Al4CuTi5 (P4/mmm)
functional: EAM (force field)
remark: without LO-TO splitting
top optical phonon: 288 cm⁻¹

Y2ScAlN4 (Cmmm)
functional: GGA-PBEsol
energy of formation: -1.55 eV per atom

SnCdO2Br2 (P4mm)
functional: rev-vdW-DF2
volume: 19.6 Å³ per atom

Al2In3P5 (R3m), -3% biaxial strain in the (11-20) plane
functional: GFN1-xTB (tight binding)
energy relative to the unstrained cell: 16.56 meV/atom
mean in-plane stress, positive in tension: -3.621 GPa

Ba3Mg2Cu2As4 (P-3m1), +2% uniaxial strain along [11-20]
functional: GGA-PBEsol
volume: 25.4 Å³ per atom

Na3GaI4 (I4/mmm)
functional: PET-OMat-S (machine-learned potential)
energy of formation: -1.15 eV per atom

Mn3Hg2Se4Te (Imm2)
functional: r²SCAN
net moment: 1.50 μB per atom

Mn4YLaSi4 (P4/mmm)
functional: GGA-PBE
largest spin moment on one atom: 1.900 μB